Computed values

Crystal & Space group & Case & Method & Result \\
\hline
SrMgZnGa2 & I-4m2 & +1.5% biaxial strain in the (110) plane, other dimensions held & mBEEF & density of states within about 0.2 eV of the Fermi level 0.420 states/eV per atom; energy relative to the unstrained cell 2.925 meV/atom; mean in-plane stress, positive in tension 1.198 GPa \\
HfZr2MoN4 & Pmmm & - & AM05 & density of states within about 0.2 eV of the Fermi level 0.379 states/eV per atom \\
Ti2AlN & P63/mmc & +2% uniaxial strain along [1-100] & HSE06 hybrid DFT & density of states within about 0.2 eV of the Fermi level 0.355 states/eV per atom; energy relative to the unstrained cell 4.975 meV/atom; uniaxial stress, positive in tension 6.085 GPa \\
SnCu2Ti & No. 123 & - & HSE06 hybrid DFT & density of states within about 0.2 eV of the Fermi level 0.463 states/eV per atom; mean Fermi velocity 4.758 10⁵ m/s \\
Tl4GeBi2S & No. 121 & - & HSE06 hybrid DFT & density of states within about 0.2 eV of the Fermi level 0.104 states/eV per atom \\
YBa3 & No. 123 & - & r2SCAN meta-GGA & density of states within about 0.2 eV of the Fermi level 1.311 states/eV per atom; Drude plasma energy (mean over directions) 2.409 eV; Drude plasma energy (in the basal plane) 2.434 eV; Drude plasma energy (along c) 2.357 eV; resistivity times mean free path, ρλ (mean over directions) 26.75 10⁻¹⁶ Ω m²; resistivity times mean free path, ρλ (in the basal plane) 27.09 10⁻¹⁶ Ω m² \\
Sn2GePb5 & No. 6 & - & r2SCAN meta-GGA & density of states within about 0.2 eV of the Fermi level 0.182 states/eV per atom; shear modulus (Hill average) 13.89 GPa; Young's modulus (Hill average) 36.70 GPa; Poisson's ratio (Hill average) 0.322; longitudinal speed of sound in a polycrystal 2.672 km/s; transverse speed of sound in a polycrystal 1.370 km/s \\
Al3Ir & No. 223 & - & WC & density of states within about 0.2 eV of the Fermi level 0.180 states/eV per atom \\
InAgNiMg & No. 216 & - & DFT-LDA & density of states within about 0.2 eV of the Fermi level 0.387 states/eV per atom; mean Fermi velocity 8.851 10⁵ m/s \\
Sn2VTa & No. 107 & at 3 GPa & HSE06 hybrid DFT & density of states within about 0.2 eV of the Fermi level 0.644 states/eV per atom; mean Fermi velocity 3.267 10⁵ m/s \\
SnZrCu & No. 186 & - & r2SCAN meta-GGA & density of states within about 0.2 eV of the Fermi level 0.374 states/eV per atom; Drude plasma energy (mean over directions) 2.843 eV; Drude plasma energy (in the basal plane) 1.823 eV; Drude plasma energy (along c) 4.195 eV; resistivity times mean free path, ρλ (mean over directions) 24.82 10⁻¹⁶ Ω m²; resistivity times mean free path, ρλ (in the basal plane) 57.12 10⁻¹⁶ Ω m² \\
IrScSi3 & No. 107 & - & DFT (PBEsol) & density of states within about 0.2 eV of the Fermi level 0.316 states/eV per atom; shear modulus (Hill average) 42.06 GPa; Young's modulus (Hill average) 114.6 GPa; elastic constant C11 177.9 GPa; elastic constant C12 101.7 GPa; elastic constant C13 113.8 GPa \\
WV & No. 129 & - & revTPSS & density of states within about 0.2 eV of the Fermi level 0.856 states/eV per atom; mean Fermi velocity 5.093 10⁵ m/s \\
Pd5Ta & No. 12 & - & DFT (PBEsol) & density of states within about 0.2 eV of the Fermi level 0.497 states/eV per atom; shear modulus (Hill average) 88.25 GPa; Young's modulus (Hill average) 233.8 GPa; Poisson's ratio (Hill average) 0.325; longitudinal speed of sound in a polycrystal 5.051 km/s; transverse speed of sound in a polycrystal 2.574 km/s \\
CaCu & R-3m & - & rev-vdW-DF2 & density of states within about 0.2 eV of the Fermi level 0.588 states/eV per atom \\
Pt5Au & P4/mmm & - & DFT (PBEsol) & density of states within about 0.2 eV of the Fermi level 1.489 states/eV per atom \\
LuCd2 & P6/mmm & - & BEEF-vdW & density of states within about 0.2 eV of the Fermi level 0.633 states/eV per atom; mean Fermi velocity 6.424 10⁵ m/s \\
TiZn & No. 129 & - & DFT (PBEsol) & density of states within about 0.2 eV of the Fermi level 0.797 states/eV per atom; mean Fermi velocity 2.896 10⁵ m/s; Drude plasma energy (mean over directions) 4.452 eV; Drude plasma energy (in the basal plane) 4.872 eV; Drude plasma energy (along c) 3.460 eV; resistivity times mean free path, ρλ (mean over directions) 10.57 10⁻¹⁶ Ω m² \\
BiHf3 & No. 223 & on the lattice of Nb3Bi & HSE06 hybrid DFT & density of states within about 0.2 eV of the Fermi level 0.727 states/eV per atom \\
HgPtTi & No. 129 & +1.2% shear strain between [100] and [001] & DFT (PBEsol) & density of states within about 0.2 eV of the Fermi level 0.924 states/eV per atom; energy relative to the unstrained cell 0.365 meV/atom; shear stress 0.572 GPa \\
Ni2VSi3 & No. 115 & - & r2SCAN meta-GGA & density of states within about 0.2 eV of the Fermi level 0.645 states/eV per atom \\
RuSrBa2Se6 & No. 87 & - & PBEsol+SOC & density of states within about 0.2 eV of the Fermi level 0.630 states/eV per atom; largest spin moment on one atom 0.459 μB; largest orbital moment on one atom, in size 0.125 μB \\
Al2GaBSb4 & No. 156 & - & r2SCAN meta-GGA & density of states within about 0.2 eV of the Fermi level 0.030 states/eV per atom \\
AlTaZrC & No. 187 & - & revTPSS & density of states within about 0.2 eV of the Fermi level 0.384 states/eV per atom; energy relative to the P63mc structure 9.35 meV/atom \\
Ti6InBi & P-6m2 & - & r2SCAN meta-GGA & density of states within about 0.2 eV of the Fermi level 1.124 states/eV per atom \\
TlAu5 & No. 65 & - & DFT (PBEsol) & density of states within about 0.2 eV of the Fermi level 0.303 states/eV per atom; shear modulus (Hill average) 15.21 GPa; Young's modulus (Hill average) 44.00 GPa; Poisson's ratio (Hill average) 0.446; longitudinal speed of sound in a polycrystal 2.934 km/s; transverse speed of sound in a polycrystal 0.915 km/s \\
PtRu & No. 123 & +5.4% shear strain between [100] and [001] & HSE06 hybrid DFT & density of states within about 0.2 eV of the Fermi level 1.074 states/eV per atom; mean Fermi velocity 5.555 10⁵ m/s; energy relative to the unstrained cell 26.56 meV/atom; shear stress 11.07 GPa \\
Cu2MgCa3 & No. 123 & - & DFT-LDA & density of states within about 0.2 eV of the Fermi level 0.811 states/eV per atom \\
CuNiZrSi2 & No. 119 & +2.4% uniaxial strain along [100], other dimensions held & r²SCAN+rVV10 & density of states within about 0.2 eV of the Fermi level 0.266 states/eV per atom \\
Al3PtWTi & No. 38 & -2% uniaxial strain along [010] & HSE06 hybrid DFT & density of states within about 0.2 eV of the Fermi level 0.194 states/eV per atom; energy relative to the unstrained cell 2.815 meV/atom; uniaxial stress, positive in tension -3.140 GPa \\
NiCoHfSi3 & No. 160 & -0.5% biaxial strain in the (0001) plane & HSE06 hybrid DFT & density of states within about 0.2 eV of the Fermi level 0.253 states/eV per atom; energy relative to the unstrained cell 0.659 meV/atom; mean in-plane stress, positive in tension -1.410 GPa \\
Y3SbTe2 & No. 164 & on the lattice of In3SbTe2 & HSE06 hybrid DFT & density of states within about 0.2 eV of the Fermi level 0.399 states/eV per atom \\